Task: estimate the HSE06 hybrid DFT result for the Zr_Al-V_Al associate in wurtzite aluminum nitride in P6_3mc (charge -1, spin 1/2, about C1 symmetry, nucleus: N with 4 Al at 1.89 to 1.90 Å, 2.89 Å from the atom with the most spin, the higher in isotropic coupling's size of 2 such).
Answer: a_iso(¹⁴N) 4.37 MHz, ¹⁴N anisotropic hyperfine constant b (A∥ = a + 2b) 2.03 MHz, C_Q(¹⁴N) -0.05 MHz, integrated spin magnetization in the atom's Voronoi volume 0.035 electrons, spin-up minus spin-down s occupation in the atom's PAW sphere 0.002 electrons and integrated p spin density inside the atomic PAW sphere 0.025 electrons

Task: estimate the LAK ΔSCF on r2SCAN geometries result for an In atom (with a share of the trapped electrons; neighbours O at 2.11, 2.18 and 2.21 Å; nearest metal In at 2.88 Å; 1.95 Å from the defect) at an O vacancy holding one H (charge -1; as H on metal; the missing O was bonded to 3 In; nearest metals In at 1.9 Å, In at 2.0 Å, In at 2.4 Å, In at 3.0 Å and Ga at 3.5 Å) in amorphous InGaZnO_x (In/Ga/Zn molar ratio 3/2/1) (remark: not checked against measurements; a learned potential made the glass; metals trap two of the electrons, and in HSE06 such forms are almost never as stable as charge +1; without the cell's charged background, about 0.2 eV higher per unit of positive charge).
Answer: In 3d chemical shift in binding energy, referenced to the average of all In sites in the defect-free film -0.18 eV

Task: estimate the r2SCAN meta-GGA result for GaAlAs2 (P-4m2) with Cd on 12.5% of the Ga sites (1.4×10²¹ cm⁻³) (ordered alloy, periodic array of neutral dopants, at the undoped r2SCAN lattice, no spin-orbit coupling) (remark: not checked against measurements).
Answer: position of the Γ conduction-band minimum relative to E_c before doping 0.074 eV, Gamma-valley energy shift with respect to the CB edge due to doping 0.017 eV, energy of the conduction valley at 0.94 of the way from Γ to M relative to the band edge in the undoped host 0.303 eV and variation with doping of E_c − E_CBM for the valley at 0.94 of the way from Γ to M -0.072 eV

Task: estimate the PBEsol on HSE06 geometries result for the Mg_Ga-Zn_Ga associate in wurtzite gallium nitride (charge 0, spin 1, about Cs symmetry, nucleus: Mg with 4 N at 2.02 to 2.09 Å, part of the defect, 2.09 Å from the atom with the most spin) (remark: probably depends on the cell's size; not a gapped ground state in this method).
Answer: ²⁵Mg nuclear quadrupole coupling constant 5.86 MHz and integrated spin magnetization in the atom's Voronoi volume 0.012 electrons

Q: What does PBEsol ΔSCF on r2SCAN+rVV10 geometries give for a C atom (bonded to 3 H and C) of intact adsorbed HNEtMe on clean (0001) surface of ruthenium (coverage 0.99 per nm²) (remark: its lab check passed, but had no case like this)?
A: The binding energy of the C 1s photoemission line (zero at the Fermi level, calibrated using one measured line) is 284.57 eV.

Q: What does G0W0@ωB97X-D3(BJ)//ωB97X-D3(BJ) give for gaseous Sn(OEt)4 (name: tetraethoxotin) (remark: not checked against measurements)?
A: The binding energy of the occupied level numbered 2 from the HOMO, degenerate sets counted once is 10.4 eV, the binding energy of the occupied level numbered 3 from the HOMO, degenerate sets counted once is 10.9 eV, the binding energy of the occupied level numbered 4 from the HOMO, degenerate sets counted once is 11.2 eV, the binding energy of the occupied level numbered 5 from the HOMO, degenerate sets counted once is 11.8 eV, the binding energy of the occupied level numbered 6 from the HOMO, degenerate sets counted once is 13.2 eV and the binding energy of the occupied level numbered 7 from the HOMO, degenerate sets counted once is 13.5 eV.

Q: What does HSE06 ΔSCF give for a Zr atom (bonded to 6 O at 2.05 to 2.26 Å and 1 Si at 2.83 Å; 4.0 Å from the defect's centre; 1.4 Å into the orthorhombic Hf0.5Zr0.5O2 from the interface) at an O vacancy with added H (charge -1; 0.3 Å into the amorphous SiO2 from the interface) in a stack of orthorhombic Hf0.5Zr0.5O2(100) on amorphous SiO2 (remark: atoms' shifts narrowly missed their lab check; one small model of the interface; the alloy is an ordered stand-in; atoms move off their sites)?
A: The Zr 3d BE shift vs. the same atom without the defect is -0.78 eV.

Task: estimate the HSE06-D3(BJ)//r2SCAN+rVV10 result for the reaction La(OiPr)2* + F* + iPrOH(g) → La(OiPr)3* + HF(g) at a top La atom (originally bonded to 9 F) on LaF3(0001) (1.33 nm² cell) (remark: not checked against measurements).
Answer: ΔE_rxn for the ligand-uptake step 0.34 eV

Task: estimate the r2SCAN on HSE06 geometries result for the Sr_Hf-Sr_Hf associate in o-hafnia in Pca2_1 (charge -1, spin 1/2, about C1 symmetry, nucleus: O with 1 O at 2.06 Å, 2 Hf at 2.09 to 2.10 Å and 1 Sr at 2.33 Å, with the most spin) (remark: the electron may be partly the host's own).
Answer: ¹⁷O quadrupolar coupling constant C_Q -9.11 MHz and integrated spin magnetization in the atom's Voronoi volume 0.570 electrons

Q: What does GGA-PBEsol give for the band of the C-H stretch of CH bonded to two C and Hf (10 modes per cell) at the reacting site after the step O-H* + HfCp2Me2 → O-Hf(C5H5)2Me* + CH4 on (101) surface of α-cristobalite SiO2 with 4.9 Q³ silanols/nm² (1.6 nm² cell) (remark: not checked against measurements; the product may have lower forms; rough, from few k-points)?
A: The IR intensity per cell summed over both in-plane directions is 20 km/mol.

Task: estimate the rev-vdW-DF2 on r2SCAN+rVV10 geometries result for the reaction Hf-O + NH3 → Hf-NH2 + H-O of one molecule with one Hf-O bond in amorphous HfAl2O5 (at one 1.95 Å bond picked for a low transition state, with the attacked Hf bonded to 6 O, and the leaving O to 1 Al and 1 Hf at an angle of 161° to the bond) (remark: the same calculation in r2SCAN+rVV10 missed its lab check on reaction energies; a learned potential made the glass; other bonds change too; the search is unsure in glasses with a metal; the attacked bond doesn't fully break; includes a lasting rearrangement of the glass).
Answer: reaction energy relative to the gas-phase molecule and the pristine glass (negative = exothermic) 0.43 eV

Q: What does r2SCAN+rVV10 give for a free-standing (001) slab of polar orthorhombic (Pca21) ZrO2 with 6 cation layers (polar axis c, 1×2 cell, with 2 × (OH⁻ added on the positive face and H⁺ added on the negative face), doped with 1 Be for Zr and 1 O vacancy per 53 Å² cell, dopants in the outermost cation layer at the polarization's negative face) (remark: not checked against measurements; sensitive to the arrangement of H)?
A: The E_vac offset change vs. undoped film (P+ face minus P− face) is -0.33 eV.

Task: estimate the HSE06 on r2SCAN geometries result for an In atom (bonded to 5 O; 3.46 Å from the defect) at an O vacancy with one H 2.2 Å away (charge -1; as H on metal; the missing O was bonded to 1 In, 1 Ga and 1 Zn; the metals nearest to the vacant site are In at 1.6 Å, Ga at 1.7 Å, Zn at 2.5 Å, Zn at 2.7 Å and Ga at 3.7 Å) in InGaZnO4 (amorphous) (remark: such values missed their lab check, which had only other elements; a learned potential made the glass; metals trap two of the electrons, and in HSE06 such forms are almost never as stable as charge +1).
Answer: C_Q(¹¹⁵In) 203 MHz

Q: What does TASK on r2SCAN geometries give for the Ia-3 phase of In2O3 with chlorine incorporated at 1.04% of its oxygen sites (4.8×10²⁰ dopants per cm³) (periodic array of neutral dopants, at the undoped r2SCAN lattice, no spin-orbit coupling) (remark: the same calculation in HSE06 missed its lab check)?
A: The calculated host band gap change from the same number of free electrons alone (jellium countercharge, no dopant atoms) is -0.025 eV, the absorption-edge upshift ΔE (undoped host + jellium, same electron concentration n) is 0.746 eV, the optical mass of the pristine host at the same free-electron density with compensating jellium is 0.344 m0 and the unscreened plasma energy E_p of the undoped host with an equal conduction-electron density on a uniform positive background is 1.38 eV.

Task: estimate the HSE06 ΔSCF on r2SCAN geometries result for an O atom (neighbours Ga at 1.85 Å (which has 4 O), Ga at 1.88 Å (4 O), Zn at 1.97 Å (4 O); 2.4 Å from the defect) at interstitial H (charge -1; as H on metal; nearest metals Zn at 1.6 Å, Zn at 2.0 Å, Zn at 2.4 Å, Ga at 2.5 Å and Ga at 2.9 Å) in amorphous oxide of Ga and Zn in the atomic ratio 1:2 (remark: not checked against measurements; a learned potential made the glass; usually not the lowest form at this charge; includes a lasting rearrangement of the glass; without the cell's charged background, about 0.2 eV higher per unit of positive charge).
Answer: O 1s chemical shift in binding energy, referenced to the average of all O sites in the defect-free film -0.16 eV

Task: estimate the PW6B95-D3(BJ)//ωB97X-D3(BJ) result for the gas-phase reaction of Ru(dmbd)(CO)2 with HF yielding RuH(dmbd)F(CO)2 via oxidative addition (dmbd: 2,3-dimethylbutadiene) (remark: the same calculation in ωB97M-V missed its lab check on transition metals' reaction enthalpies).
Answer: Δ_rH(298 K) -31.0 kJ/mol